Calculated properties

## N$_{3}$Ti$_{2}$W (P$\bar{6}$2m)
DFT (r2SCAN) results
net magnetic moment μ: 0.10 μ_B/atom

## ZrSnSe3 (R-3)
r2SCAN+rVV10 results
net magnetic moment μ: 0.00 μ_B/atom

## IrLu$_{2}$Mn$_{3}$ (P6$_{3}$/mmc)
DFT (r2SCAN) results
net magnetic moment μ: 0.00 μ_B/atom

## B$_{3}$Mo$_{5}$ (I4/mcm)
DFT (PBE) results
net magnetic moment μ: 0.00 μ_B/atom

## CuLiMgS$_{2}$ (P2$_{1}$/m)
r2SCANh results
net magnetic moment μ: 0.00 μ_B/atom

## rubidium iodide (Cmcm)
DFT (PBE) results
net magnetic moment μ: 0.00 μ_B/atom

## Mg2MnMoO6 (R3)
DFT (r2SCAN) results
net magnetic moment μ: 0.00 μ_B/atom

## sodium metaborate (P2$_{1}$/c)
DFT (PBEsol) results
net magnetic moment μ: 0.00 μ_B/atom

## BaLu$_{2}$NiO$_{5}$ (Immm)
DFT (PBE) results
net magnetic moment μ: 0.00 μ_B/atom

## AlB$_{2}$O$_{6}$V (R$\bar{3}$)
r2SCAN+U results
remark: the magnetic order is undecided
net magnetic moment μ: 0.20 μ_B/atom

## AgCs$_{2}$CuF$_{6}$ (Fm$\bar{3}$m)
DFT (r2SCAN) results
net magnetic moment μ: 0.00 μ_B/atom

## BaCuNiP$_{4}$ (I$\bar{4}$m2)
DFT (r2SCAN) results
net magnetic moment μ: 0.00 μ_B/atom

## Ba3SiO5 (P-43m)
hybrid DFT (HSE06) results
net magnetic moment μ: 0.00 μ_B/atom

## lithium magnesium orthophosphate (R3)
DFT (r2SCAN) results
net magnetic moment μ: 0.00 μ_B/atom

## Li4Cu2Se3 (Immm)
r2SCANh results
net magnetic moment μ: 0.00 μ_B/atom

## PuF4 (P-421c)
hybrid DFT (HSE06) results
net magnetic moment μ: 0.80 μ_B/atom

## O$_{8}$S$_{2}$ScTl (P$\bar{3}$m1)
DFT (r2SCAN) results
net magnetic moment μ: 0.00 μ_B/atom

## CsO$_{8}$P$_{2}$Ta (P$\bar{3}$)
DFT (r2SCAN) results
net magnetic moment μ: 0.00 μ_B/atom

## F$_{6}$GaIn$_{2}$Na (Fm$\bar{3}$m)
DFT (PBE) results
net magnetic moment μ: 0.00 μ_B/atom

## BrCuHgS (Pmma)
HSE06+D3 results
net magnetic moment μ: 0.00 μ_B/atom

## Cs$_{3}$GdI$_{6}$ (R$\bar{3}$c)
DFT (PBE) results
net magnetic moment μ: 0.70 μ_B/atom

## Ca(OH)2 (Cm)
r2SCAN+D3 results
net magnetic moment μ: 0.00 μ_B/atom

## CdHgSe$_{2}$ (R3m)
r2SCAN+rVV10 results
net magnetic moment μ: 0.00 μ_B/atom

## CoO$_{6}$PtRh$_{2}$ (Cmmm)
r2SCAN+U results
net magnetic moment μ: 0.14 μ_B/atom